{"compound": "Hf₃Te₂", "space_group": "I4/mmm", "system": "scandium dissolved at low concentration", "method": "r2SCAN+rVV10", "remark": "it replaces Hf; with a chemical potential of -0.29 eV for the replaced atom", "heat of solution with respect to the pure elemental solute [eV]": -0.66}
{"compound": "C40 niobium disilicide", "space_group": "P6₂22", "system": "phosphorus dissolved at low concentration", "method": "DFT (r2SCAN)", "remark": "it replaces Si; with a chemical potential of -0.3 eV for the replaced atom", "heat of solution with respect to the pure elemental solute [eV]": -0.45}
{"compound": "Ti6Ni16Si7", "space_group": "Fm-3m", "system": "dilute Sb solute", "method": "DFT (r2SCAN)", "remark": "it replaces Ti; with a chemical potential of -1.59 eV for the replaced atom", "heat of solution with respect to the pure elemental solute [eV]": 0.36}
{"compound": "chromium monogermanide (CrGe)", "space_group": "P2₁3", "system": "zirconium dissolved at low concentration", "method": "DFT (r2SCAN)", "remark": "it replaces Cr; with a chemical potential of -0.02 eV for the replaced atom", "heat of solution with respect to the pure elemental solute [eV]": -0.83}
{"compound": "ErCu₄Al₈", "space_group": "I4/mmm", "system": "tin dissolved at low concentration", "method": "DFT (r2SCAN)", "remark": "it replaces Al; with a chemical potential of -0.06 eV for the replaced atom", "heat of solution with respect to the pure elemental solute [eV]": 1.22}
{"compound": "L10 CoPt", "space_group": "P4/mmm", "system": "dilute Ir solute", "method": "DFT (r2SCAN)", "remark": "it replaces Pt; with a chemical potential of -0.18 eV for the replaced atom", "heat of solution with respect to the pure elemental solute [eV]": 0.33}
{"compound": "monoclinic Nb6C5", "space_group": "C2/m", "system": "dilute Al solute", "method": "DFT (r2SCAN)", "remark": "it replaces Nb; with a chemical potential of -1.28 eV for the replaced atom", "heat of solution with respect to the pure elemental solute [eV]": 0.82}
{"compound": "Mg₂CoIr₅B₂", "space_group": "P4/mbm", "system": "copper dissolved at low concentration", "method": "DFT (r2SCAN)", "remark": "it replaces Co; with a chemical potential of -0.34 eV for the replaced atom", "heat of solution with respect to the pure elemental solute [eV]": -0.25}
{"compound": "rock-salt niobium nitride", "system": "dilute N-site F", "method": "DFT (r2SCAN)", "remark": "with a chemical potential of -1.78 eV for the replaced atom", "heat of solution with respect to the pure elemental solute [eV]": -2.55}
{"compound": "WRu₇", "space_group": "P6̄m2", "system": "molybdenum dissolved at low concentration", "method": "DFT (r2SCAN)", "remark": "it replaces W; with a chemical potential of -0.32 eV for the replaced atom", "heat of solution with respect to the pure elemental solute [eV]": -0.29}
{"compound": "rhombohedral Sb", "space_group": "R-3m", "system": "dilute Sc solute", "method": "r2SCAN+rVV10", "remark": "it replaces Sb", "heat of solution with respect to the pure elemental solute [eV]": -0.80, "dissolution energy at saturation [eV]": 1.46, "relaxation volume ΔV_rel [Å³ per solute atom]": -10.3}
{"compound": "GdRu₂SiC", "space_group": "Cmcm", "system": "molybdenum dissolved at low concentration", "method": "DFT (r2SCAN)", "remark": "it replaces Si; with a chemical potential of -2.25 eV for the replaced atom", "heat of solution with respect to the pure elemental solute [eV]": 0.06}